Simulation summary

[SOGGA] RuIr3Co4 (C2/m), 120° spin spiral (remark: doubtful): ΔE with respect to the parallel-spin start = 68.98 meV per Co atom
[WC] Ir2CoPt (P4mm), ↑↑↓↓ (remark: doubtful): ΔE with respect to the parallel-spin start = 46.11 meV per Co atom